First-principles data

A Zn atom (bonded to 4 O; 3.51 Å from the defect) at an O vacancy holding one H (charge -1; as H on metal; the missing O was bonded to 1 In, 1 Ga and 2 Zn; nearest metals In at 1.8 Å, Zn at 2.0 Å, Zn at 2.3 Å, Ga at 2.7 Å and Ga at 3.5 Å) in a-InGaZnO (In:Ga:Zn = 2:1:1) was studied in LAK on r2SCAN geometries (remark: such values missed their lab check; a learned potential made the glass; it may ionize in a larger cell; metals trap two of the electrons, and in HSE06 such forms are almost never as stable as charge +1), where its C_Q (e²qQ/h) of ⁶⁷Zn equals 23.1 MHz.
Within r2SCAN, a Zn atom (bonded to 4 O; 3.68 Å from the defect) at an O vacancy holding two H (charge +2; as one H on metal and a hydroxyl; the missing O was bonded to 1 In and 3 Zn; nearest metals Zn at 1.9 Å, Zn at 2.2 Å, In at 2.3 Å, Zn at 2.8 Å and Zn at 3.1 Å) in a-InZnO (In:Zn = 1:5) (remark: such values missed their lab check; a learned potential made the glass) is found to have a C_Q (e²qQ/h) of ⁶⁷Zn of 17.9 MHz and an asymmetry parameter η of the electric field gradient tensor of 0.84.
A Zn atom (bonded to 4 O at 1.94 to 2.03 Å) in a-InGaZnO (In:Ga:Zn = 5:1:3) (melt-quench model no. 3, without defects) was studied in LAK on r2SCAN geometries (remark: such values missed their lab check; a learned potential made the glass), where its C_Q (e²qQ/h) of ⁶⁷Zn equals 21.4 MHz.
Within HSE06 on r2SCAN geometries, a Zn atom (bonded to 4 O; 3.47 Å from the defect) at an O vacancy holding one H (charge -1; as H on metal; the missing O was bonded to 2 In and 1 Ga; nearest metals In at 1.9 Å, In at 2.1 Å, Ga at 2.9 Å, In at 3.1 Å and Ga at 3.2 Å) in a-InGaZnO (In:Ga:Zn = 4:2:3) (remark: such values missed their lab check; a learned potential made the glass; it may ionize in a larger cell; metals trap two of the electrons, and in HSE06 such forms are almost never as stable as charge +1; includes a lasting rearrangement of the glass) is found to have a C_Q (e²qQ/h) of ⁶⁷Zn of -17.6 MHz.
A Zn atom (bonded to 5 O; to 4 O without the defect; 2.85 Å from the defect) at interstitial H (charge -1; as a hydroxyl; nearest metals Ga at 2.4 Å, Ga at 2.5 Å, Zn at 2.5 Å, Ga at 2.6 Å and In at 2.7 Å) in InGaZnO4 (amorphous, quench rate = 3 K/ps) was studied in HSE06 on r2SCAN geometries (remark: such values missed their lab check; a learned potential made the glass; metals trap two of the electrons, and in HSE06 such forms are almost never as stable as charge +1; includes a lasting rearrangement of the glass), where its C_Q (e²qQ/h) of ⁶⁷Zn equals 22.2 MHz.
Within LAK on r2SCAN geometries, a Zn atom (bonded to 4 O; 2.27 Å from the defect) at an O vacancy (charge +2; the missing O was bonded to 4 Zn; nearest metals Zn at 2.1 Å, Zn at 2.3 Å, Zn at 2.3 Å, Zn at 2.4 Å and Zn at 2.9 Å) in amorphous Ga-Zn oxide (Ga:Zn = 1:5) (remark: such values missed their lab check; a learned potential made the glass) is found to have a C_Q (e²qQ/h) of ⁶⁷Zn of -28.4 MHz.
A Zn atom (bonded to 5 O; 3.06 Å from the defect) at interstitial H (charge -1; as a hydroxyl; nearest metals In at 2.2 Å, Zn at 2.4 Å, Zn at 2.5 Å, In at 2.5 Å and In at 2.9 Å) in a-InGaZnO (In:Ga:Zn = 5:1:6) was studied in HSE06 on r2SCAN geometries (remark: such values missed their lab check; a learned potential made the glass; metals trap two of the electrons, and in HSE06 such forms are almost never as stable as charge +1; includes a lasting rearrangement of the glass), where its C_Q (e²qQ/h) of ⁶⁷Zn equals 12.8 MHz.
A Zn atom (bonded to 4 O and 1 H; to 4 O without the defect; 1.83 Å from the defect) at an O vacancy holding one H (charge -1; as H on metal; the missing O was bonded to 1 In and 2 Zn; nearest metals Zn at 1.8 Å, In at 2.1 Å, Zn at 2.8 Å, Zn at 2.8 Å and Zn at 3.0 Å) in a-InGaZnO (In:Ga:Zn = 1:3:6) was studied in HSE06 on r2SCAN geometries (remark: such values missed their lab check; a learned potential made the glass; it may ionize in a larger cell; metals trap two of the electrons, and in HSE06 such forms are almost never as stable as charge +1), where its C_Q (e²qQ/h) of ⁶⁷Zn equals -11.2 MHz.
A Zn atom (bonded to 4 O; to 5 O without the defect; 2.57 Å from the defect) at an O vacancy (charge 0; the missing O was bonded to 1 In, 2 Ga and 1 Zn; nearest metals Ga at 1.6 Å, In at 1.7 Å, Ga at 2.5 Å, Zn at 2.6 Å and In at 3.8 Å) in amorphous In-Ga-Zn oxide (In:Ga:Zn = 1:2:1) was studied in LAK on r2SCAN geometries (remark: such values missed their lab check; a learned potential made the glass; the sign means little, as η is near 1), where its C_Q (e²qQ/h) of ⁶⁷Zn equals 13.6 MHz.
Within HSE06 on r2SCAN geometries, a Zn atom (bonded to 4 O; 3.71 Å from the defect) at an O vacancy holding one H (charge +1; as H on metal; the missing O was bonded to 2 Ga and 2 Zn; nearest metals Ga at 1.7 Å, Zn at 2.5 Å, Zn at 2.7 Å, Zn at 3.4 Å and Ga at 3.6 Å) in a-GaZnO (Ga:Zn = 1:2) (remark: such values missed their lab check; a learned potential made the glass; includes a lasting rearrangement of the glass) is found to have a C_Q (e²qQ/h) of ⁶⁷Zn of 19.1 MHz.
Within LAK on r2SCAN geometries, a Zn atom (neighbours O at 2.03, 2.04, 2.08 and 2.20 Å; H at 1.74 Å; nearest metal Zn at 2.87 Å; 1.74 Å from the defect) at an O vacancy holding one H (charge +1; as H on metal; the missing O was bonded to 2 In and 2 Zn; nearest metals In at 2.1 Å, Zn at 2.2 Å, Zn at 2.6 Å, In at 2.6 Å and Zn at 3.3 Å) in a-InZnO (In:Zn = 2:1) (remark: such values missed their lab check; a learned potential made the glass) is found to have a C_Q (e²qQ/h) of ⁶⁷Zn of -15.8 MHz and an asymmetry parameter η of the electric field gradient tensor of 0.50.
A Zn atom (bonded to 4 O at 1.92 to 2.13 Å) in a-InZnO (In:Zn = 1:2) (melt-quench model no. 2, without defects) was studied in HSE06 on r2SCAN geometries (remark: such values missed their lab check; a learned potential made the glass), where its C_Q (e²qQ/h) of ⁶⁷Zn equals 41.1 MHz.
Within LAK on r2SCAN geometries, a Zn atom (bonded to 4 O; 2.71 Å from the defect) at interstitial H (charge +1; as a hydroxyl; nearest metals Zn at 2.4 Å, In at 2.5 Å, Zn at 2.6 Å, In at 2.7 Å and Zn at 2.7 Å) in a-InZnO (In:Zn = 1:1) (remark: such values missed their lab check; a learned potential made the glass; includes a lasting rearrangement of the glass) is found to have a C_Q (e²qQ/h) of ⁶⁷Zn of -17.7 MHz.
Within r2SCAN, a Zn atom (bonded to 3 O; 3.74 Å from the defect) at interstitial H (charge +1; as a hydroxyl; nearest metals Ga at 2.4 Å, Zn at 2.6 Å, In at 2.6 Å, Ga at 2.7 Å and Zn at 2.9 Å) in a-InGaZnO (In:Ga:Zn = 1:3:2) (remark: such values missed their lab check; a learned potential made the glass) is found to have a C_Q (e²qQ/h) of ⁶⁷Zn of 51.8 MHz and an asymmetry parameter η of the electric field gradient tensor of 0.27.
Within r2SCAN, a Zn atom (bonded to 4 O; 3.83 Å from the defect) at an O vacancy holding two H (charge 0; as two H on metals; the missing O was bonded to 1 In, 1 Ga and 2 Zn; nearest metals In at 1.9 Å, Zn at 2.4 Å, Zn at 2.4 Å, Ga at 2.7 Å and Zn at 3.4 Å) in amorphous In-Ga-Zn oxide (In:Ga:Zn = 1:1:2) (remark: such values missed their lab check; a learned potential made the glass; includes a lasting rearrangement of the glass) is found to have a C_Q (e²qQ/h) of ⁶⁷Zn of -13.3 MHz and an asymmetry parameter η of the electric field gradient tensor of 0.55.
Within r2SCAN, a Zn atom (bonded to 5 O; 3.86 Å from the defect) at an O vacancy holding one H (charge -1; as H on metal; the missing O was bonded to 1 In, 2 Ga and 1 Zn; nearest metals Zn at 1.5 Å, Ga at 1.8 Å, Ga at 2.1 Å, Zn at 2.6 Å and In at 3.6 Å) in a-InGaZnO (In:Ga:Zn = 2:3:1) (remark: such values missed their lab check; a learned potential made the glass; metals trap two of the electrons, and in HSE06 such forms are almost never as stable as charge +1; the sign means little, as η is near 1) is found to have a C_Q (e²qQ/h) of ⁶⁷Zn of 18.4 MHz and an asymmetry parameter η of the electric field gradient tensor of 0.93.
Within r2SCAN, a Zn atom (bonded to 4 O; 3.47 Å from the defect) at an O vacancy holding one H (charge -1; as H on metal; the missing O was bonded to 2 Ga and 2 Zn; nearest metals Zn at 1.9 Å, Ga at 2.1 Å, Ga at 2.1 Å, Zn at 2.2 Å and Zn at 3.2 Å) in a-GaZnO (Ga:Zn = 1:1) (remark: such values missed their lab check; a learned potential made the glass; metals trap two of the electrons, and in HSE06 such forms are almost never as stable as charge +1) is found to have a C_Q (e²qQ/h) of ⁶⁷Zn of -12.3 MHz and an asymmetry parameter η of the electric field gradient tensor of 0.80.
Within HSE06 on r2SCAN geometries, a Zn atom (bonded to 4 O; 3.62 Å from the defect) at an O vacancy holding one H (charge -1; as H on metal; the missing O was bonded to 2 In and 2 Zn; nearest metals Zn at 2.0 Å, In at 2.1 Å, In at 2.3 Å, Zn at 2.4 Å and Ga at 2.7 Å) in amorphous In-Ga-Zn oxide (In:Ga:Zn = 2:1:2) (remark: such values missed their lab check; a learned potential made the glass; it may ionize in a larger cell; metals trap two of the electrons, and in HSE06 such forms are almost never as stable as charge +1; the sign means little, as η is near 1) is found to have a C_Q (e²qQ/h) of ⁶⁷Zn of 29.4 MHz.
A Zn atom (bonded to 4 O; 3.58 Å from the defect) at an O vacancy holding one H (charge -1; as H on metal; the missing O was bonded to 1 Ga and 2 Zn; nearest metals Ga at 1.9 Å, Zn at 2.0 Å, Zn at 2.5 Å, Zn at 3.5 Å and Zn at 3.6 Å) in a-InGaZnO (In:Ga:Zn = 1:1:4) was studied in HSE06 on r2SCAN geometries (remark: such values missed their lab check; a learned potential made the glass; metals trap two of the electrons, and in HSE06 such forms are almost never as stable as charge +1; includes a lasting rearrangement of the glass; the sign means little, as η is near 1), where its C_Q (e²qQ/h) of ⁶⁷Zn equals -13.5 MHz.
A Zn atom (bonded to 4 O; 3.83 Å from the defect) at interstitial H (charge +1; as a hydroxyl; nearest metals In at 2.7 Å, In at 2.8 Å, In at 2.9 Å, In at 3.0 Å and In at 3.1 Å) in a-InGaZnO (In:Ga:Zn = 4:1:1) was studied in LAK on r2SCAN geometries (remark: such values missed their lab check; a learned potential made the glass; includes a lasting rearrangement of the glass), where its C_Q (e²qQ/h) of ⁶⁷Zn equals 17.2 MHz.
Within HSE06 on r2SCAN geometries, a Zn atom (bonded to 5 O; 3.40 Å from the defect) at an O vacancy holding two H (charge 0; as two H on metals; the missing O was bonded to 2 In and 1 Ga; nearest metals In at 1.8 Å, Ga at 2.1 Å, In at 2.4 Å, Ga at 3.1 Å and Zn at 3.4 Å) in amorphous In-Ga-Zn oxide (In:Ga:Zn = 3:1:2) (remark: such values missed their lab check; a learned potential made the glass; includes a lasting rearrangement of the glass) is found to have a C_Q (e²qQ/h) of ⁶⁷Zn of 18.6 MHz.
Within HSE06 on r2SCAN geometries, a Zn atom (bonded to 4 O at 1.99 to 2.01 Å) in a-InZnO (In:Zn = 1:3) (melt-quench model no. 2, without defects) (remark: such values missed their lab check; a learned potential made the glass) is found to have a C_Q (e²qQ/h) of ⁶⁷Zn of -12.9 MHz.
A Zn atom (bonded to 5 O; 3.14 Å from the defect) at an O vacancy holding two H (charge +2; as one H on metal and a hydroxyl; the missing O was bonded to 2 In and 2 Zn; nearest metals In at 2.0 Å, Zn at 2.2 Å, In at 2.4 Å, Zn at 2.7 Å and Zn at 3.1 Å) in a-InGaZnO (In:Ga:Zn = 3:1:1) was studied in LAK on r2SCAN geometries (remark: such values missed their lab check; a learned potential made the glass), where its C_Q (e²qQ/h) of ⁶⁷Zn equals -26.7 MHz.
A Zn atom (bonded to 3 O; to 4 O without the defect; 3.97 Å from the defect) at an O vacancy holding one H (charge +1; as H on metal; the missing O was bonded to 3 Ga; nearest metals Ga at 1.7 Å, Ga at 1.8 Å, Ga at 2.2 Å, Ga at 3.5 Å and Ga at 3.5 Å) in amorphous Ga-Zn oxide (Ga:Zn = 5:1) was studied in HSE06 on r2SCAN geometries (remark: such values missed their lab check; a learned potential made the glass), where its C_Q (e²qQ/h) of ⁶⁷Zn equals 46.0 MHz.
Within HSE06 on r2SCAN geometries, a Zn atom (bonded to 5 O; 3.62 Å from the defect) at interstitial H (charge -1; as H on metal; nearest metals In at 1.9 Å, In at 2.0 Å, Ga at 2.8 Å, Ga at 3.0 Å and In at 3.5 Å) in amorphous In-Ga-Zn oxide (In:Ga:Zn = 3:2:1) (remark: such values missed their lab check; a learned potential made the glass; the structure isn't a minimum in HSE06; usually not the lowest form at this charge) is found to have a C_Q (e²qQ/h) of ⁶⁷Zn of 24.6 MHz.
Within HSE06 on r2SCAN geometries, a Zn atom (bonded to 4 O; 2.70 Å from the defect) at interstitial H (charge -1; as a hydroxyl; nearest metals Ga at 2.7 Å, Zn at 2.7 Å, In at 2.9 Å, In at 2.9 Å and In at 3.1 Å) in a-InGaZnO (In:Ga:Zn = 2:2:1) (remark: such values missed their lab check; a learned potential made the glass; metals trap two of the electrons, and in HSE06 such forms are almost never as stable as charge +1) is found to have a C_Q (e²qQ/h) of ⁶⁷Zn of 16.1 MHz.